PBEsol gives PbZn3Te4 in R3m (remark: without LO-TO splitting) a highest zone-center phonon of 184 cm⁻¹. r2SCAN predicts that Co3IrGeSi3 in R3 (remark: without LO-TO splitting) has a highest zone-center phonon of 406 cm⁻¹. r2SCAN+D3(BJ) gives sulfuric acid (H<sub>2</sub>SO<sub>4</sub>) in C2/c (under 1.5 GPa pressure) (remark: without LO-TO splitting) a highest zone-center phonon of 3124 cm⁻¹. r2SCAN predicts that Sc<sub>2</sub>InN<sub>3</sub> in Immm (under 10 GPa pressure) (remark: without LO-TO splitting) has a highest zone-center phonon of 593 cm⁻¹. r2SCAN gives RhCu2In in P4/mmm (+2.4% uniaxial strain along [001], other dimensions held) (remark: without LO-TO splitting) a highest zone-center phonon of 218 cm⁻¹. r2SCAN predicts that 2-manganese tetraphosphide in P-1 ((010)-plane biaxial strain: -1%) (remark: without LO-TO splitting) has a highest zone-center phonon of 555 cm⁻¹. r2SCAN gives chalcopyrite CuBS<sub>2</sub> ((110)-plane biaxial strain: +3%) (remark: without LO-TO splitting) a highest zone-center phonon of 636 cm⁻¹. SOGGA predicts that ordered Nb<sub>0.75</sub>Ta<sub>0.25</sub> in Fm-3m (remark: without LO-TO splitting) has a highest zone-center phonon of 216 cm⁻¹. r2SCAN gives wurtzite MgTe in P63mc (+4.5% shear strain between [11-20] and [1-100]) (remark: without LO-TO splitting) a highest zone-center phonon of 265 cm⁻¹. PBEsol gives MgHg3S2Se2 in R3m (remark: without LO-TO splitting) a highest zone-center phonon of 300 cm⁻¹. PBEsol gives TiRhAs in F-43m (remark: without LO-TO splitting) a highest zone-center phonon of 258 cm⁻¹. PET-OMat-S+D3(BJ) (machine-learned potential) gives Bi<sub>3</sub>AsS<sub>3</sub>Te<sub>3</sub> in Pm (remark: without LO-TO splitting) a highest zone-center phonon of 240 cm⁻¹. r2SCAN gives HfPdGe<sub>2</sub> in P4/mmm (remark: without LO-TO splitting) a highest zone-center phonon of 206 cm⁻¹. PET-OMat-S (machine-learned potential) predicts that tantalum disilicide (TaSi<sub>2</sub>) in Cmcm (remark: without LO-TO splitting) has a highest zone-center phonon of 412 cm⁻¹. PET-MAD-S 1.6 (machine-learned potential) gives HfPb in Cmcm (remark: without LO-TO splitting) a highest zone-center phonon of 152 cm⁻¹. rVV10 predicts that ZrTiSnS<sub>6</sub> in P3m1 (with the lattice vectors of ZrTiSnSe<sub>6</sub>) (remark: without LO-TO splitting) has a highest zone-center phonon of 318 cm⁻¹.